First-principles data

HfSi(210) surface reaction CHNH* → HCN* + H* (Si-terminated slab, cell edges b < c < a) | rev-vdW-DF2 (remark: not checked against measurements) | ΔE of reaction with adsorbates at infinite separation 0.23 eV
amorphous SiO2 with 4.1×10¹⁴ OH/cm², reaction O-H* + Hf(OtBu)4 → O-Hf(OtBu)3* + tBuOH (Hf(OtBu)4 = tetrakis(tert-butoxo)hafnium) at a full inhibitor layer of (dimethylamino)trimethylsilane (bound by SiMe3(NMe2) + H* → SiC3H9* + C2H7N; 2.8 per nm²), 1.45 nm² of surface per supercell | r2SCAN+rVV10 (remark: not checked against measurements; one patch of a glass that a learned potential made; the slab has a lower form) | reaction energy from the separated reactants to the separated products 0.92 eV
clean Ru(0001) surface, reaction [C2H2N3]H* + Ru(EtCp)2 → [C2H2N3]Ru(EtCp)* + EtCpH (Ru(EtCp)2 = bis(ethylcyclopentadienyl)ruthenium) at a full inhibitor layer of 1,2,4-triazole (bound by triazole → C2H3N3*; 3.8 per nm²), less one molecule per cell,, 1.57 nm² of surface per supercell | optB88-vdW//r2SCAN+rVV10 (remark: not checked against measurements) | reaction energy to the adsorbed products, relative to the separated reactants -0.10 eV
the reaction Si3H8* + Cl* → SiH3SiH2SiH2* + HCl* on Ni-terminated δ-Ni2Si(100) (axes b < a < c) | optB88-vdW//rev-vdW-DF2 (remark: not checked against measurements; an adsorbate has partly split) | ΔE of reaction with adsorbates at infinite separation 0.55 eV
amorphous hydrogenated silicon carbonitride (a-SiCN:H) containing 39 at.% hydrogen (Si36N22C28H54 model), reaction Si-CH3 + H2O → Si-OH + CH4 of one molecule with one Si-CH3 bond, for one representative 1.87 Å Si–C bond, attacked Si coordinated by 2 N and 2 C, leaving C by 3 H and 1 Si, at 110°, 111° and 113° to the breaking bond | r2SCAN+rVV10 (remark: this method missed its lab check on reaction energies; the glass is a bond-switching model) | energy change on reaction (starting from the free gas and the empty glass, by-product lost to the gas phase, negative if energetically favoured) -1.20 eV
reaction Mo(N(CH3)2)4* → Mo(N(CH3)2)3* + N(CH3)2* on Si-terminated tetragonal MoSi2(112) | rev-vdW-DF2 (remark: this method puts whole depositions too far uphill) | ΔE of reaction with adsorbates at infinite separation -3.85 eV
otherwise unpassivated Si(001)-(2×1), reaction GeH3* → GeH2* + H* (decomposition of an adsorbed fragment; the group's H moves to a surface Si atom that is three or more bonds from its site, and its Ge atom bonds to a surface Si atom that is two bonds from its site) at the two atoms of one dimer (Si-GeH3 and Ge-H), slab model with a 2.36 nm² lateral cell | rev-vdW-DF2//r2SCAN+rVV10 (remark: not checked against measurements; a bare dimer is flat rather than buckled in some state) | ΔE to the best-site product found -0.93 eV
reaction SiCl2N(CH3)2* → N(CH3)2* + SiCl2* on Si/Ti-terminated C54-TiSi2(131) (axes a < b < c) | rev-vdW-DF2 (remark: not checked against measurements) | ΔE of reaction with adsorbates at infinite separation -0.47 eV
otherwise H-covered Si(001)-2×1, reaction BH2* + H* → BH* + H2(g) (elimination from an adsorbed fragment; the group's H leaves with the other site's H) at the two atoms of one dimer (Si-BH2 and Si-H), 2.36 nm² cell | rev-vdW-DF2//r2SCAN+rVV10 (remark: not checked against measurements) | energy of reaction to the separated products, best of the sites examined 1.43 eV
surface reaction CH3CH(CH3)NCH2_ads → CH3CH(CH3)NCH_ads + H_ads on NiSi(111), Ni/Si termination | optB88-vdW//rev-vdW-DF2 (remark: not checked against measurements) | ΔE of reaction with adsorbates at infinite separation 0.08 eV
reaction Rh(EtCp)(CO)2* → Rh(CO)2* + (EtCp)* on Rh(111) | optB88-vdW//rev-vdW-DF2 (remark: this method puts whole depositions too far uphill) | ΔE of reaction with adsorbates at infinite separation -0.57 eV
amorphous HfO2 with 6.7 OH per nm², reaction HfCp(OMe)3 → Hf(C5H5)(OMe)2* + OMe* (HfCp(OMe)3 = (cyclopentadienyl)trimethoxohafnium), 1.19 nm² cell | r2SCAN+rVV10 (remark: not checked against measurements; one patch of a glass that a learned potential made) | reaction energy to the adsorbed products, relative to the separated reactants -2.40 eV
reaction Al(EtCp)I* → AlI* + (EtCp)* on Al/Ni-terminated NiAl(110) | r2SCAN+rVV10//rev-vdW-DF2 (remark: this method puts whole depositions too far uphill) | ΔE of reaction with adsorbates at infinite separation 0.09 eV
amorphous TiO2 with 4.1×10¹⁴ OH/cm², reaction MoCl5 → MoCl4* + Cl* at a full inhibitor layer of (dimethylamino)trimethylsilane (bound by SiMe3(NMe2) + H* → SiC3H9* + C2H7N; 3.4 per nm²), less one molecule per cell,, 1.46 nm² of surface per supercell | optB88-vdW//r2SCAN+rVV10 (remark: not checked against measurements; a product has no bond to the surface, and might desorb; one patch of a glass that a learned potential made) | reaction energy to the adsorbed products, relative to the separated reactants -1.27 eV
N(CH3)2 transfer from adsorbed Al(N(CH3)2)3 to the Al/Rh-terminated RhAl(110) surface to leave adsorbed Al(N(CH3)2)2 | optB88-vdW//rev-vdW-DF2 (remark: this method puts whole depositions too far uphill) | ΔE of reaction with adsorbates at infinite separation 0.08 eV
CCO(ads) → C2(ads) + O(ads) on the Mo(110) surface | RPBE//rev-vdW-DF2 (remark: not checked against measurements) | ΔE of reaction with adsorbates at infinite separation -1.98 eV